HKSSi (P21/m) / r2SCAN+rVV10 / electron mass in the lightest direction 0.14 mₑ / electron mass in the heaviest direction 24.69 mₑ / density-of-states mass of the electrons 1.51 mₑ / electrons' distance to the next band at their edge 0.72 eV / electrons' least distance to the next band, among the states near their edge 0.66 eV / hole mass in the lightest direction 0.28 mₑ